Simulation summary

r2SCAN gives an O vacancy near the interface of SiO2 on the polar faces of 4H-SiC (0.9 Å into the amorphous SiO2 from interface 1, the Si face, (0001), of 4H-SiC against SiO2, total charge 0, reaction: Si-Si + H2O → Si-OH + H-Si) (remark: one path at one site in one model; the bonds that change differ from those named; an end point may not be fully relaxed; more than one step, with one saddle converged; only H's modes are counted; not checked against measurements) a zero-point correction to the forward barrier (with hydrogen) of -0.180 eV, a zero-point correction to the forward barrier (with deuterium) of -0.128 eV, a zero-point correction to the reverse barrier (with hydrogen) of -0.121 eV, a zero-point correction to the reverse barrier (with deuterium) of -0.086 eV, a zero-point correction to the reaction energy (with hydrogen) of -0.059 eV and a zero-point correction to the reaction energy (with deuterium) of -0.042 eV. r2SCAN gives a near-interface Si dangling bond with three O back-bonds at SiO$_{2}$/Si-strained Si$_{0.75}$Ge$_{0.25}$(001) (3.6 Å into the amorphous SiO2 from interface 2, total charge 0, reaction: Si-H + HF → Si-F + H2) (remark: one path at one site in one model; the products have a lower arrangement; only H's modes are counted; not checked against measurements) a zero-point correction to the forward barrier (with hydrogen) of -0.140 eV, a zero-point correction to the forward barrier (with deuterium) of -0.099 eV, a zero-point correction to the reverse barrier (with hydrogen) of 0.048 eV, a zero-point correction to the reverse barrier (with deuterium) of 0.034 eV, a zero-point correction to the reaction energy (with hydrogen) of -0.188 eV and a zero-point correction to the reaction energy (with deuterium) of -0.133 eV. r2SCAN predicts that oxygen atom at a regular site near the amorphous HfO$_{2}$/amorphous In$_{2}$O$_{3}$ interface (0.7 Å into the amorphous HfO2 from interface 2, total charge +1, reaction: O-H → H on another O, sought towards the channel's middle) (remark: one path at one site in one model; only H's modes are counted; not checked against measurements) has a zero-point correction to the forward barrier (with hydrogen) of -0.107 eV, a zero-point correction to the forward barrier (with deuterium) of -0.076 eV, a zero-point correction to the reverse barrier (with hydrogen) of -0.145 eV, a zero-point correction to the reverse barrier (with deuterium) of -0.102 eV, a zero-point correction to the reaction energy (with hydrogen) of 0.038 eV and a zero-point correction to the reaction energy (with deuterium) of 0.027 eV. r2SCAN gives V_O defect in the interface region of a-HfO$_{2}$ on a-InGaZn$_{4}$O$_{7}$ (1.0 Å into the amorphous HfO2 from interface 1, total charge 0, reaction: the O vacancy + H2 → 2 H on its cations) (remark: one path at one site in one model; only H's modes are counted; not checked against measurements) a zero-point correction to the forward barrier (with hydrogen) of -0.010 eV, a zero-point correction to the forward barrier (with deuterium) of -0.007 eV, a zero-point correction to the reverse barrier (with hydrogen) of -0.015 eV, a zero-point correction to the reverse barrier (with deuterium) of -0.010 eV, a zero-point correction to the reaction energy (with hydrogen) of 0.005 eV and a zero-point correction to the reaction energy (with deuterium) of 0.004 eV. r2SCAN predicts that V_O near the a-Al$_{2}$O$_{3}$/β-Ga$_{2}$O$_{3}$($\bar{2}$01) interface (1.1 Å into the β-Ga2O3 from interface 1, total charge 0, reaction: the O vacancy + H2 → 2 H on its cations) (remark: one path at one site in one model; only H's modes are counted; not checked against measurements) has a zero-point correction to the forward barrier (with hydrogen) of -0.082 eV, a zero-point correction to the forward barrier (with deuterium) of -0.058 eV, a zero-point correction to the reverse barrier (with hydrogen) of 0.026 eV, a zero-point correction to the reverse barrier (with deuterium) of 0.019 eV, a zero-point correction to the reaction energy (with hydrogen) of -0.109 eV and a zero-point correction to the reaction energy (with deuterium) of -0.077 eV. r2SCAN gives a regular Si-O bond near the interface of HfO2/SiO2 on Si0.75Ge0.25(001) strained to Si (0.5 Å into the amorphous SiO2 from interface 1, the upper (001) face of Si0.75Ge0.25 against SiO2, total charge 0, reaction: Si-O + NH3 → Si-NH2 + H-O) (remark: one path at one site in one model; the products have a lower arrangement; only H's modes are counted; not checked against measurements) a zero-point correction to the forward barrier (with hydrogen) of -0.141 eV, a zero-point correction to the forward barrier (with deuterium) of -0.100 eV, a zero-point correction to the reverse barrier (with hydrogen) of -0.109 eV, a zero-point correction to the reverse barrier (with deuterium) of -0.077 eV, a zero-point correction to the reaction energy (with hydrogen) of -0.032 eV and a zero-point correction to the reaction energy (with deuterium) of -0.023 eV. r2SCAN predicts that an Al dangling bond (backed by three N) near the interface of Si$_{3}$N$_{4}$ on the polar faces of Al$_{0.25}$Ga$_{0.75}$N (0.7 Å into the Al0.25Ga0.75N from interface 1, the metal face, (0001), of Al0.25Ga0.75N against Si3N4, total charge 0, reaction: among the atoms of Al-H + HF, a step that breaks Al-H and N-H and forms H-H) (remark: one path at one site in one model; a more direct path may be much lower; only H's modes are counted; not checked against measurements) has a zero-point correction to the forward barrier (with hydrogen) of -0.145 eV, a zero-point correction to the forward barrier (with deuterium) of -0.103 eV, a zero-point correction to the reverse barrier (with hydrogen) of -0.070 eV, a zero-point correction to the reverse barrier (with deuterium) of -0.049 eV, a zero-point correction to the reaction energy (with hydrogen) of -0.075 eV and a zero-point correction to the reaction energy (with deuterium) of -0.053 eV. r2SCAN gives V_O defect in the interface region of a-Al$_{2}$O$_{3}$ on a-InGa$_{3}$Zn$_{2}$O$_{8}$ (2.0 Å into the amorphous Al2O3 from interface 1, total charge +2, reaction: H in the O vacancy + H on a nearby anion → the vacancy + H2) (remark: one path at one site in one model; only H's modes are counted; not checked against measurements) a zero-point correction to the forward barrier (with hydrogen) of -0.130 eV, a zero-point correction to the forward barrier (with deuterium) of -0.092 eV, a zero-point correction to the reverse barrier (with hydrogen) of -0.038 eV, a zero-point correction to the reverse barrier (with deuterium) of -0.027 eV, a zero-point correction to the reaction energy (with hydrogen) of -0.092 eV and a zero-point correction to the reaction energy (with deuterium) of -0.065 eV. r2SCAN gives Si dangling-bond defect of the Si_2O≡Si type near the interface of Al$_{2}$O$_{3}$ on Si(001) (0.6 Å into the Si from interface 1, the upper (001) face of Si against Al2O3, total charge 0, reaction: Si• + H2 → Si-H + H) (remark: one path at one site in one model; the released atom ends up bonded, not free; may include a change elsewhere in the stack; only H's modes are counted; the same calculation in HSE06 missed its lab check) a zero-point correction to the forward barrier (with hydrogen) of -0.111 eV, a zero-point correction to the forward barrier (with deuterium) of -0.079 eV, a zero-point correction to the reverse barrier (with hydrogen) of -0.188 eV, a zero-point correction to the reverse barrier (with deuterium) of -0.133 eV, a zero-point correction to the reaction energy (with hydrogen) of 0.077 eV and a zero-point correction to the reaction energy (with deuterium) of 0.054 eV. r2SCAN predicts that an As dangling bond (backed by one As, one Ga and one In) near the interface of Al2O3 on As-terminated In0.5Ga0.5As(001) (1.3 Å into the In0.5Ga0.5As from interface 1, the upper As-terminated (001) face of In0.5Ga0.5As against Al2O3, total charge 0, reaction: As-H + H2O → As-OH + H2) (remark: one path at one site in one model; an end point may not be fully relaxed; more than one step, with one saddle converged; the path dips below its end; only H's modes are counted; not checked against measurements) has a zero-point correction to the forward barrier (with hydrogen) of -0.154 eV, a zero-point correction to the forward barrier (with deuterium) of -0.109 eV, a zero-point correction to the reverse barrier (with hydrogen) of -0.007 eV, a zero-point correction to the reverse barrier (with deuterium) of -0.005 eV, a zero-point correction to the reaction energy (with hydrogen) of -0.147 eV and a zero-point correction to the reaction energy (with deuterium) of -0.104 eV. r2SCAN gives a regular O atom near the amorphous Al$_{2}$O$_{3}$/bixbyite In$_{2}$O$_{3}$(001) interface (3.1 Å into the amorphous Al2O3 from interface 2, total charge +1, reaction: O-H → H on another O, sought towards the channel's middle) (remark: one path at one site in one model; may include a change elsewhere in the stack; an end point may not be fully relaxed; the products have a lower arrangement; only H's modes are counted; not checked against measurements) a zero-point correction to the forward barrier (with hydrogen) of -0.140 eV, a zero-point correction to the forward barrier (with deuterium) of -0.099 eV, a zero-point correction to the reverse barrier (with hydrogen) of -0.136 eV, a zero-point correction to the reverse barrier (with deuterium) of -0.096 eV, a zero-point correction to the reaction energy (with hydrogen) of -0.004 eV and a zero-point correction to the reaction energy (with deuterium) of -0.003 eV. r2SCAN gives oxygen atom at a regular site near the amorphous SiO$_{2}$/amorphous InGaZnO$_{4}$ interface (1.5 Å into the amorphous SiO2 from interface 2, total charge +1, reaction: among the atoms of O-H, a step that breaks Ga-O, Zn-O, Zn-O and O-H and forms Ga-O and O-H) (remark: one path at one site in one model; a more direct path may be much lower; an end point may not be fully relaxed; more than one step, with one saddle converged; only H's modes are counted, with one too many at the saddle; not checked against measurements) a zero-point correction to the forward barrier (with hydrogen) of 0.010 eV, a zero-point correction to the forward barrier (with deuterium) of 0.007 eV, a zero-point correction to the reverse barrier (with hydrogen) of 0.002 eV, a zero-point correction to the reverse barrier (with deuterium) of 0.001 eV, a zero-point correction to the reaction energy (with hydrogen) of 0.007 eV and a zero-point correction to the reaction energy (with deuterium) of 0.005 eV. r2SCAN predicts that a regular Si-O bond near the interface of orthorhombic Hf0.5Zr0.5O2(100) on amorphous SiO2 (0.6 Å into the amorphous SiO2 from interface 1, total charge 0, reaction: among the atoms of Si-O + HF, a step that breaks Hf-O, Hf-O, Si-O, Si-F and O-H and forms Hf-O, Hf-O, Si-F, Si-O and O-H) (remark: one path at one site in one model; a more direct path may be much lower; may include a change elsewhere in the stack; more than one step, with one saddle converged; only H's modes are counted, with one too many at the saddle; not checked against measurements) has a zero-point correction to the forward barrier (with hydrogen) of -0.008 eV, a zero-point correction to the forward barrier (with deuterium) of -0.005 eV, a zero-point correction to the reverse barrier (with hydrogen) of 0.005 eV, a zero-point correction to the reverse barrier (with deuterium) of 0.003 eV, a zero-point correction to the reaction energy (with hydrogen) of -0.012 eV and a zero-point correction to the reaction energy (with deuterium) of -0.009 eV. r2SCAN gives V_O defect in the interface region of a-Al$_{2}$O$_{3}$ on a-InGaZnO$_{4}$ (2.0 Å into the amorphous Al2O3 from interface 2, total charge 0, reaction: the O vacancy + H2 → 2 H on its cations) (remark: one path at one site in one model; may include a change elsewhere in the stack; only H's modes are counted, with one too many at the saddle; not checked against measurements) a zero-point correction to the forward barrier (with hydrogen) of -0.126 eV, a zero-point correction to the forward barrier (with deuterium) of -0.089 eV, a zero-point correction to the reverse barrier (with hydrogen) of -0.152 eV, a zero-point correction to the reverse barrier (with deuterium) of -0.108 eV, a zero-point correction to the reaction energy (with hydrogen) of 0.026 eV and a zero-point correction to the reaction energy (with deuterium) of 0.018 eV. r2SCAN gives an O vacancy near the interface between monoclinic HfO$_{2}$(001) and amorphous SiO$_{2}$, HfO$_{2}$ on top (6.0 Å into the amorphous SiO2 from interface 1, total charge 0, reaction: Si-Si + H2O → Si-OH + H-Si) (remark: one path at one site in one model; may include a change elsewhere in the stack; only H's modes are counted; not checked against measurements) a zero-point correction to the forward barrier (with hydrogen) of -0.149 eV, a zero-point correction to the forward barrier (with deuterium) of -0.106 eV, a zero-point correction to the reverse barrier (with hydrogen) of -0.083 eV, a zero-point correction to the reverse barrier (with deuterium) of -0.059 eV, a zero-point correction to the reaction energy (with hydrogen) of -0.066 eV and a zero-point correction to the reaction energy (with deuterium) of -0.047 eV. r2SCAN predicts that a Si dangling bond (backed by three Si, a centre of the Pb family) near the interface of interface between Si$_{4}$O$_{5}$N$_{2}$ and Si(001) (0.9 Å into the Si from interface 1, total charge +1, reaction: Si-H + H on an anion → bare Si + H2) (remark: one path at one site in one model; the H2 is bound to the site; only H's modes are counted; the same calculation in HSE06 missed its lab check) has a zero-point correction to the forward barrier (with hydrogen) of -0.170 eV, a zero-point correction to the forward barrier (with deuterium) of -0.120 eV, a zero-point correction to the reverse barrier (with hydrogen) of -0.016 eV, a zero-point correction to the reverse barrier (with deuterium) of -0.012 eV, a zero-point correction to the reaction energy (with hydrogen) of -0.154 eV and a zero-point correction to the reaction energy (with deuterium) of -0.109 eV. r2SCAN gives ordinary Zn–O bond in the vicinity of the interface of amorphous HfO$_{2}$ on amorphous In$_{3}$GaZn$_{2}$O$_{8}$ (0.4 Å into the amorphous HfO2 from interface 2, total charge 0, reaction: Zn-O + H2 → Zn-H + H-O) (remark: one path at one site in one model; the bonds that change differ from those named; only H's modes are counted; not checked against measurements) a zero-point correction to the forward barrier (with hydrogen) of -0.068 eV, a zero-point correction to the forward barrier (with deuterium) of -0.048 eV, a zero-point correction to the reverse barrier (with hydrogen) of -0.136 eV, a zero-point correction to the reverse barrier (with deuterium) of -0.096 eV, a zero-point correction to the reaction energy (with hydrogen) of 0.068 eV and a zero-point correction to the reaction energy (with deuterium) of 0.048 eV. r2SCAN predicts that a Si_3≡Si• defect near the interface of the HfO$_{2}$/SiO$_{2}$/Si(001) stack (0.6 Å into the Si from interface 4, the lower (001) face of Si against SiO2, total charge 0, reaction: Si-F + H2O → Si-OH + HF) (remark: one path at one site in one model; only H's modes are counted, with one too many at the saddle; not checked against measurements) has a zero-point correction to the forward barrier (with hydrogen) of -0.050 eV, a zero-point correction to the forward barrier (with deuterium) of -0.036 eV, a zero-point correction to the reverse barrier (with hydrogen) of -0.024 eV, a zero-point correction to the reverse barrier (with deuterium) of -0.017 eV, a zero-point correction to the reaction energy (with hydrogen) of -0.026 eV and a zero-point correction to the reaction energy (with deuterium) of -0.018 eV. r2SCAN predicts that ordinary Zn–O bond in the vicinity of the interface of amorphous Al$_{2}$O$_{3}$ on amorphous InGaZn$_{4}$O$_{7}$ (0.2 Å into the amorphous Al2O3 from interface 1, total charge 0, reaction: among the atoms of Zn-O + HF, a step that breaks Zn-O, O-H, O-Al, Al-O, Al-O, Al-O, Al-O and F-H and forms Ga-O, O-Al, O-Al, O-Al, Al-O, Al-F, Al-O, Al-O, Al-O, Al-F, Al-O and O-H) (remark: one path at one site in one model; a more direct path may be much lower; an end point may not be fully relaxed; more than one step, with one saddle converged; the path dips below its start; the products have a lower arrangement; only H's modes are counted; not checked against measurements) has a zero-point correction to the forward barrier (with hydrogen) of 0.056 eV, a zero-point correction to the forward barrier (with deuterium) of 0.039 eV, a zero-point correction to the reverse barrier (with hydrogen) of -0.031 eV, a zero-point correction to the reverse barrier (with deuterium) of -0.022 eV, a zero-point correction to the reaction energy (with hydrogen) of 0.087 eV and a zero-point correction to the reaction energy (with deuterium) of 0.062 eV. r2SCAN gives a Ga dangling bond back-bonded to three As atoms near the HfO$_{2}$/GaAs(110) interface (1.0 Å into the GaAs from interface 2, the lower (110) face of GaAs against HfO2, total charge 0, reaction: Ga• + H2 → Ga-H + H) (remark: one path at one site in one model; the released atom ends up bonded, not free; only H's modes are counted; not checked against measurements) a zero-point correction to the forward barrier (with hydrogen) of -0.120 eV, a zero-point correction to the forward barrier (with deuterium) of -0.085 eV, a zero-point correction to the reverse barrier (with hydrogen) of -0.123 eV, a zero-point correction to the reverse barrier (with deuterium) of -0.087 eV, a zero-point correction to the reaction energy (with hydrogen) of 0.003 eV and a zero-point correction to the reaction energy (with deuterium) of 0.002 eV. r2SCAN predicts that a regular Al-O bond near the interface of Al2O3 on GaN(0001) (1.6 Å into the amorphous Al2O3 from interface 1, the Ga face, (0001), of GaN against Al2O3, total charge 0, reaction: among the atoms of Al-O + H2, a step that breaks Ga-O, O-Al and H-H and forms Ga-H and O-H) (remark: one path at one site in one model; a more direct path may be much lower; only H's modes are counted; not checked against measurements) has a zero-point correction to the forward barrier (with hydrogen) of -0.046 eV, a zero-point correction to the forward barrier (with deuterium) of -0.033 eV, a zero-point correction to the reverse barrier (with hydrogen) of -0.074 eV, a zero-point correction to the reverse barrier (with deuterium) of -0.053 eV, a zero-point correction to the reaction energy (with hydrogen) of 0.028 eV and a zero-point correction to the reaction energy (with deuterium) of 0.020 eV. r2SCAN predicts that a Si dangling bond (backed by two Si and one O) near the interface of SiO2 on Si(001) (model 3) (0.7 Å into the Si from interface 2, total charge 0, reaction: Si-H → bare Si + H in a nearby bond) (remark: one path at one site in one model; only H's modes are counted; the same calculation in HSE06 missed its lab check) has a zero-point correction to the forward barrier (with hydrogen) of -0.071 eV, a zero-point correction to the forward barrier (with deuterium) of -0.050 eV, a zero-point correction to the reverse barrier (with hydrogen) of -0.044 eV, a zero-point correction to the reverse barrier (with deuterium) of -0.031 eV, a zero-point correction to the reaction energy (with hydrogen) of -0.027 eV and a zero-point correction to the reaction energy (with deuterium) of -0.019 eV. r2SCAN gives the •Si≡N3 defect near the interface of Si$_{3}$N$_{4}$ on polar-face GaN (1.0 Å into the amorphous Si3N4 from interface 2, the N face, (000-1), of GaN against Si3N4, total charge +1, reaction: Si-H + H on an anion → bare Si + H2) (remark: one path at one site in one model; the bonds that change differ from those named; only H's modes are counted, with one too many at the saddle; not checked against measurements) a zero-point correction to the forward barrier (with hydrogen) of -0.135 eV, a zero-point correction to the forward barrier (with deuterium) of -0.096 eV, a zero-point correction to the reverse barrier (with hydrogen) of 0.038 eV, a zero-point correction to the reverse barrier (with deuterium) of 0.027 eV, a zero-point correction to the reaction energy (with hydrogen) of -0.173 eV and a zero-point correction to the reaction energy (with deuterium) of -0.123 eV. r2SCAN gives an O vacancy near the interface of amorphous HfO2 on amorphous InGaZnO4 (0.7 Å into the amorphous HfO2 from interface 2, total charge +2, reaction: H in the O vacancy + H on a nearby anion → the vacancy + H2) (remark: one path at one site in one model; the reactants have a lower arrangement; only H's modes are counted; not checked against measurements) a zero-point correction to the forward barrier (with hydrogen) of -0.098 eV, a zero-point correction to the forward barrier (with deuterium) of -0.069 eV, a zero-point correction to the reverse barrier (with hydrogen) of -0.055 eV, a zero-point correction to the reverse barrier (with deuterium) of -0.039 eV, a zero-point correction to the reaction energy (with hydrogen) of -0.043 eV and a zero-point correction to the reaction energy (with deuterium) of -0.030 eV.